{"formula": "Pt7Pd", "sg": "Fm-3m", "case": "Au substituting for Pt (next to 12 Pt), 1 in 28", "xc": "SevenNet-l3i5 (machine-learned potential)", "substitution energy [eV]": 0.31}
{"formula": "Sc3Rh4Zn", "sg": "R-3m", "xc": "PBEsol", "bulk modulus [GPa]": 162}
{"formula": "Nb2CN", "sg": "Cmc21", "xc": "optPBE-vdW", "density of states within about 0.4 eV of the Fermi level [states/eV per atom]": 0.535}
{"formula": "Pt3TeSe5", "sg": "R3", "case": "sheet, 1 ML", "xc": "mBEEF", "theoretical smallest direct gap [eV]": 1.558}